Calculated properties

## amorphous ternary oxide containing gallium and zinc in a mole ratio of 1 to 5, Zn atom (neighbours O at 1.94, 1.94 and 2.02 Å; nearest metal Zn at 2.72 Å; 1.81 Å from the defect) with the most spin in its sphere at an O vacancy (charge +1; the missing O was bonded to 4 Zn; nearest metals Zn at 1.8 Å, Zn at 2.0 Å, Zn at 2.2 Å, Zn at 2.7 Å and Zn at 3.6 Å)
LAK on r2SCAN geometries results
remark: a learned potential made the glass; this form is never the stable one in HSE06
s contribution to the local spin moment in the PAW sphere: 0.050 electrons
p-projected spin density integrated over the atomic PAW sphere: 0.057 electrons
d-orbital spin population in the atom's PAW sphere: 0.002 electrons

## ordered In0.125Al0.875N (space group Cm), boron interstitial (B_i), chemically ordered alloy
HSE results
B–N nearest-neighbour bond length for charge +3: 1.47 Å
B–N nearest-neighbour bond length for charge +2: 1.55 Å
B–N nearest-neighbour bond length for charge +1: 1.61 Å
B–N nearest-neighbour bond length for charge 0: 1.34 Å
B–N nearest-neighbour bond length for charge -1: 1.41 Å

## an O vacancy near the interface of orthorhombic Hf0.5Zr0.5O2(100) on amorphous SiO2, 4.4 Å into the amorphous SiO2 from interface 1, at a site bonded to 2 Si
r²SCAN results
remark: one site in one model; shallow levels aren't counted
stable charge state (EF at VBM of orthorhombic Hf0.5Zr0.5O2): 2 e
most stable charge state for EF at the conduction band minimum of orthorhombic Hf0.5Zr0.5O2: 0.00 e

## V_Ga + 2H complex near the amorphous SiO2/amorphous InGaZnO4 interface, z = 2.6 Å into amorphous InGaZnO4, with z = 0 at interface 1
HSE results
remark: one site in one model; one charge is only metastable; the glass itself may hold the carrier; includes a wider rearrangement of the stack; this method missed its lab check
+2/+1 CTL referenced to the VBM of amorphous InGaZnO4: -0.55 eV

## gas-phase dissociation AsHMe⁺ → AsMe⁺ + H
ωB97M-V//ωB97X-D3(BJ) results
remark: not checked against measurements
dissociation energy at 0 K: 2.93 eV

## tetragonal (P42/nmc) ZrO2 co-doped with 3.12 at.% Mg and 6.25 at.% Ta (cation basis), relaxed lattice parameters and positions (zero stress), one Zr29Ta2MgO64 SQS, no configurational averaging
HSE results
remark: not checked against measurements
mean optical dielectric constant: 4.72

## amorphous ternary oxide containing indium and gallium in a mole ratio of 1 to 2, Ga atom (bonded to 4 O; to 5 O without the defect; 3.95 Å from the defect) at an O vacancy holding one H (charge -1; as H on metal; the missing O was bonded to 2 In and 2 Ga; nearest metals Ga at 1.9 Å, Ga at 2.4 Å, In at 2.5 Å, In at 2.6 Å and In at 2.7 Å)
LAK on r2SCAN geometries results
remark: such values missed their lab check; a learned potential made the glass; metals trap two of the electrons, and in HSE06 such forms are almost never as stable as charge +1
C_Q (e²qQ/h) of ⁷¹Ga: -25.6 MHz

## clean anatase TiO2(001), etch step CH3Cl(g) → CH3 (on 1 O) + Cl (on 1 Ti) (CH3Cl breaking its C-Cl bond), 1.28 nm² surface cell
transition-state theory on rev-vdW-DF2//r2SCAN+rVV10 results
remark: not checked against measurements
log10 of the rate per empty site in s⁻¹ for gas-phase reactant at 1 Torr crossing the barrier at 25 °C: -5.0
log10 of the rate per empty site in s⁻¹ for gas-phase reactant at 1 Torr crossing the barrier at 250 °C: -2.2
log10 of the rate per empty site in s⁻¹ for gas-phase reactant at 1 Torr crossing the barrier at 600 °C: -0.4
common logarithm of the elementary-step rate constant in s⁻¹ at 25 °C, referenced to the adsorbed state: -2.0
common logarithm of the elementary-step rate constant in s⁻¹ at 250 °C, referenced to the adsorbed state: 4.0
common logarithm of the elementary-step rate constant in s⁻¹ at 600 °C, referenced to the adsorbed state: 7.3

## wurtzite GaN with Sc on 41.7% of the cation sites, with the dopants filling whole columns along c, stress-free, Ga28Sc20N48 cell, single domain
r²SCAN results
remark: the same calculation in r2SCAN+rVV10 missed its lab check
piezoelectric charge constant d33: 14.9 pm/V
piezoelectric charge constant d31: -5.6 pm/V
piezoelectric charge constant d15: -2.9 pm/V
clamped-film piezoelectric coefficient d33,f along c: 8.54 pm/V

## Hf2Ni (space group I4/mcm), r2SCAN structure
r²SCAN results
areal ballistic conductance for transport normal to the (001) plane: 0.289 ×10¹⁵ S/m²
areal ballistic conductance for transport normal to the (100) plane: 0.244 ×10¹⁵ S/m²
areal ballistic conductance for transport normal to the (110) plane: 0.227 ×10¹⁵ S/m²
areal ballistic conductance for transport normal to the (101) plane: 0.275 ×10¹⁵ S/m²
areal ballistic conductance for transport normal to the (111) plane: 0.264 ×10¹⁵ S/m²

## r-TiO2 (rutile phase), coherent (001) epilayer on RuO2 substrate, SG P42/mnm
HSE06 on r2SCAN+rVV10 geometries results
remark: not checked against measurements
theoretical E_gap: 3.48 eV

## In-Ga-Zn oxide (amorphous, 4:2:3 metal atomic ratio), O atom (bonded to 1 In, 1 Ga and 1 Zn; 3.55 Å from the defect) at an O vacancy (charge 0; the missing O was bonded to 2 In and 1 Ga; nearest metals Ga at 1.4 Å, In at 1.8 Å, In at 2.3 Å, Zn at 2.7 Å and Zn at 3.4 Å)
LAK on r2SCAN geometries results
remark: such values missed their lab check; a learned potential made the glass
¹⁷O NMR quadrupolar coupling parameter C_Q: 5.57 MHz

## Cu(111) (clean surface), reaction Mo(MeCp)(CO)2(NO) → Mo(MeCp)(CO)(NO)* + CO* (Mo(MeCp)(CO)2(NO) = dicarbonyl(methylcyclopentadienyl)(nitrosyl)molybdenum), 10 Pa gas pressure, 0.88 nm² cell
transition-state theory on rev-vdW-DF2//r2SCAN+rVV10 results
remark: this method missed its lab check on sticking probabilities; a lower path may exist; the saddle may be that of another motion; with estimated vibrations
activation energy for reaction out of the adsorbed state from the Arrhenius equation at 250 °C: 0.50 eV
base-10 logarithm of the unimolecular rate constant from the adsorbed state in s⁻¹ at 250 °C: 8.5
common logarithm of the rate coefficient for the reverse process (per second) at 250 °C: 3.6
log10 of the gross forward rate per site in s⁻¹ at 250 °C, not corrected for the reverse reaction: 0.9

## otherwise clean Si(001)-2×1, with one Ga atom just under the site, reaction H* + H* → H2(g) (recombinative desorption) at neighbouring atoms of two dimers in one row (Si-H and Si-H), 2.36 nm² cell
r2SCAN+rVV10 results
remark: this method missed its lab check on barriers; a bare dimer is flat rather than buckled in some state
activation energy: 2.17 eV
reverse activation energy from the adsorbed products: 0.09 eV

## ligand-exchange pathway from HfCl4 + SiH2I2 to HfCl3I + SiH2ClI in the gas phase
transition-state theory with Eckart tunneling on PBE0-D3(BJ)//ωB97X-D3(BJ) results
remark: not checked against measurements
log10 rate constant (cm3 molecule-1 s-1, 100 °C, high-P limit): -25.1
log10 rate constant (cm3 molecule-1 s-1, 200 °C, high-P limit): -22.9
log10 rate constant (cm3 molecule-1 s-1, 300 °C, high-P limit): -21.5
log10 rate constant (cm3 molecule-1 s-1, 400 °C, high-P limit): -20.5

## 2×1-reconstructed Si0.5Ge0.5(100) surface, one F per dimer atom, etch step (*Ge)(*GeF)(*Si)SiF + F(g) → (*Ge)(*Si)SiF2 + *GeF• (F• breaking the Si-Ge dimer bond, from the Si side), Si site, starting bonds (Å): F 1.59, Si 2.36, Ge 2.39, Ge 2.47, cell 1.22 nm²
rev-vdW-DF2//r2SCAN+rVV10 results
remark: not checked against measurements; one random arrangement of the alloy
reaction energy from the separated reactants to the product: -4.70 eV

## reduced-density amorphous InGaZnO4 (ρ = 5.24 g cm⁻³), Zn atom (bonded to 4 O; 2.47 Å from the defect) at interstitial H (charge -1; as a hydroxyl; nearest metals Zn at 2.5 Å, In at 2.7 Å, In at 2.7 Å, Zn at 3.1 Å and In at 3.3 Å)
HSE06 on r2SCAN geometries results
remark: such values missed their lab check; a learned potential made the glass; it may ionize in a larger cell; metals trap two of the electrons, and in HSE06 such forms are almost never as stable as charge +1; includes a lasting rearrangement of the glass
⁶⁷Zn C_Q: 16.6 MHz

## zinc-blende boron phosphide, substitutional fluorine impurity at the phosphorus site (F_P)
r2SCAN with HSE06 band edges results
(+1/0) charge transition level above the VBM: 0.84 eV
(+1/0) charge transition level below the CBM: 1.12 eV
(0/-1) charge transition level above the VBM: 1.72 eV
(0/-1) charge transition level below the CBM: 0.24 eV

## a free-standing (011) film of 8 cation layers cut from polar orthorhombic (Pca21) HfO2, polar axis c, with 1 NH3 taken up on each face per 37 Å² cell
r2SCAN+rVV10 results
remark: not checked against measurements; it may have no barrier to the lower form; sensitive to the arrangement of H; only metastable; the k-mesh can miss a band edge
ionization potential E_vac − E_VBM at the positively polarized surface: 3.33 eV
IP on the negative side of the polarization: 5.73 eV
χ (P⁺ surface): 1.51 eV
P− surface electron affinity: 3.92 eV
theoretical E_gap (counting any surface states): 1.81 eV

## atomic H adsorbate on the Si termination of CoSi2(111) after preadsorption of I to an areal density of 6.3 atoms/nm², surface cell area 1.12 nm²
r2SCAN+rVV10//rev-vdW-DF2 results
remark: the same calculation in rev-vdW-DF2 missed its lab check on clean surfaces; the layer rearranges into a lower form than its reference
ΔEf (vs. H2(g)): -0.46 eV
E_ads − E_ads(clean surface), positive if weaker: 0.05 eV

## amorphous In-Ga-Zn oxide (In:Ga:Zn = 5:1:6), O atom (bonded to 1 In and 3 Zn at 1.88 to 2.26 Å), defect-free, quenched sample 1
HSE06 on r2SCAN geometries results
remark: such values missed their lab check; a learned potential made the glass
¹⁷O NMR quadrupolar coupling parameter C_Q: -2.30 MHz

## Si-Si bond cleavage in SiH2(OH)-SiF3 (a cluster model of silicon) by OH⁻ in aqueous solution, associative attack at 1 molar etchant, with 3 more water molecules included explicitly
PBE0-D3(BJ)/SMD//B3LYP-D4 results
remark: this method missed its lab check; the change with temperature is unreliable
log10 of the reaction rate per bond in 1/s from the Eyring equation at 80 °C with 1 M etchant: 5.5

## bare α-Al2O3(0001) slab, band of the C-H stretch of CH3 bonded to N (the 2nd highest in wavenumber of 3 such; 2 modes per cell) at the reacting site after the step SiMe3(NMe2) → SiMe3* + NMe2*, cell area 1.4 nm²
GGA-PBEsol results
remark: not checked against measurements; the product may have lower forms
infrared band strength per cell for out-of-plane polarisation: 94 km/mol

## ligand-exchange pathway from CoCl2 + AlH3 to CoHCl + AlH2Cl in the gas phase
collision-limit rate theory on PBE0-D3(BJ)//ωB97X-D3(BJ) results
remark: not checked against measurements; no saddle was found, and the real rate may be far lower; the pair may be trapped as a complex
common logarithm of an upper bound on the second-order rate coefficient in cm³ molecule⁻¹ s⁻¹ at 100 °C in the infinite-pressure limit: -9.4
common logarithm of an upper bound on the second-order rate coefficient in cm³ molecule⁻¹ s⁻¹ at 200 °C in the infinite-pressure limit: -9.3
common logarithm of an upper bound on the second-order rate coefficient in cm³ molecule⁻¹ s⁻¹ at 300 °C in the infinite-pressure limit: -9.3
common logarithm of an upper bound on the second-order rate coefficient in cm³ molecule⁻¹ s⁻¹ at 400 °C in the infinite-pressure limit: -9.2